Computed values

According to r²SCAN, BiInRb₂I₆ (space group R3) (at 1 GPa) has a calculated lowest direct band-gap energy E_dir of 0.946 eV.
At the HSE06 level, SnSrLa₂O₆ (space group R3̄) shows a calculated E_g of 5.4 eV.
According to GGA-PBEsol, CdCaF₄ (space group I4₁/amd) has a Hill-averaged shear modulus G_H of 35.43 GPa, a modulus of elasticity (Hill average) of 94.71 GPa, a Poisson's ratio (Voigt–Reuss–Hill average) of 0.337, an aggregate compressional wave velocity V_P of 5.472 km s⁻¹ and a transverse acoustic velocity v_T in polycrystalline form of 2.715 km s⁻¹.
According to G0W0+BSE, Sr2AgO2Br (space group R-3m) has an exciton binding energy (lowest direct state) of 1.185 eV and an index of refraction at 589 nm (excitons included) of 2.033.
At the LDA level, Ba₂SbBr (space group P4/mmm) shows an average DOS within approximately ±0.2 eV of the Fermi level of 0.140 states/eV per atom.
According to LDA, GaYP₂ (space group P4̄m2) has a cell volume per atom of 24 Å³ per atom.
According to DD-RSH-CAM, CdNa₂Se₂ (space group P3m1) (on the lattice of Na2CdS2) has a calculated lowest direct band-gap energy E_dir of 2.076 eV.
At the HSE06 level, GaPt₂Ag₄Ge (space group P6̄m2) shows a calculated E_g of 0.0 eV.